Calculated properties

Ni2Si2Zr (space group I4/mmm, no. 139), Sn at the Si position, 1 out of 10
functional: r²SCAN+rVV10+SOC
substitution energy: 1.96 eV

Ag2Ga2STe3 (space group C2, no. 5), Sb at the Te position (site 1 of 2), 1 out of 12
functional: PBEsol+D3(BJ)
remark: doubtful: it includes the strain energy of another functional's geometry
substitution energy: 1.04 eV

MgO3V (space group Cmcm, no. 63), (010) slab, film 20.3 angstroms in thickness
functional: PBEsol
surface energy: 0.81 J/m2

AuBa2O4 (space group I4/mmm, no. 139), (001) slab, film 19.3 angstroms in thickness
functional: HSE12s
remark: doubtful: it includes the strain energy of another functional's geometry
surface energy: 0.54 J/m2

Cr2K2O7 (space group C2/c, no. 15), neutral Cr monovacancy, 44-atom supercell
functional: HSE06
mean outward shift of the defect site's first shell of neighbours: -0.332 Å
largest shift of a host atom: 0.903 Å

YAgSn (space group P63mc), (10-10) surface, 8.1 Å film
functional: PBEsol
surface energy: 1.42 J/m2

Ca4O6Pd (space group R-3c, no. 167), Mg at the Ca position (6-fold site), 1 out of 16
functional: AM05
theoretical widest gap near the Fermi level: 1.895 eV
theoretical gap between filled and empty levels: 1.895 eV

chalcopyrite AgInSe2
functional: SevenNet-0 (machine-learned potential)
energy of formation: -0.43 eV/atom
lab value: formation enthalpy = -241.8 kJ/mol